r2SCAN meta-GGA gives SrAs2O6 (C2/m) (on the lattice of SrV2O6) a minimum optical phonon frequency ω_min at the Γ point (imaginary modes negative) of 70.49 cm-1, a mean high-frequency relative permittivity of 3.558 and a long-wavelength index of refraction (isotropic average) of 1.886. PET-OMat-S (machine-learned potential) gives CePdBi (P63/mmc) a minimum optical phonon frequency ω_min at the Γ point (imaginary modes negative) of -41.96 cm-1. r2SCAN meta-GGA predicts that trigonal ordered In0.75Al0.25P0.5Sb0.5 (P3m1, trigonal) has a minimum optical phonon frequency ω_min at the Γ point (imaginary modes negative) of 33.09 cm-1. DFT (PBEsol) gives hexagonal ordered NbSe0.75S0.25 (P-6m2, hexagonal) (at a pressure of 15 GPa) a minimum optical phonon frequency ω_min at the Γ point (imaginary modes negative) of 92.68 cm-1. r2SCAN meta-GGA gives orthorhombic Ag2GeSTe2 (Cmc21, orthorhombic) a minimum optical phonon frequency ω_min at the Γ point (imaginary modes negative) of 22.87 cm-1, an orientation-averaged phonon thermal conductivity at 300 K of 0.414 W/mK and a direction-averaged lattice contribution to the thermal conductivity at 300 K with every element isotopically pure of 0.416 W/mK. r2SCAN meta-GGA predicts that orthorhombic HfSeH2 (Pmn21, orthorhombic) (ε_[100] = +2%, uniaxial) has a minimum optical phonon frequency ω_min at the Γ point (imaginary modes negative) of 55.35 cm-1. DFT (PBEsol) predicts that monoclinic Li3EuBi2S6 (C2/m, monoclinic) has a minimum optical phonon frequency ω_min at the Γ point (imaginary modes negative) of 57.70 cm-1. SevenNet-0 (machine-learned potential) gives tetragonal ordered Hf0.5Zr1.5Pd (P4mm, tetragonal) (at a pressure of 2 GPa) a minimum optical phonon frequency ω_min at the Γ point (imaginary modes negative) of 51.25 cm-1.